{"formula": "MgZr2O5", "sg": "Cmcm", "case": "(001) surface", "xc": "r2SCAN", "surface energy σ [J m⁻²]": 1.12}
{"formula": "ZnFeO(PO4)", "sg": "Cc", "xc": "r²SCAN+U", "calculated density [g cm⁻³]": 4.17, "energy above the convex hull of competing phases [meV per atom]": 38}
{"formula": "wolframite NbInO4", "xc": "r2SCAN", "theoretical energy band gap [eV]": 3.77}
{"formula": "MnTe2", "sg": "P-3m1", "xc": "r2SCAN", "magnetization M [μB/atom]": 1.04}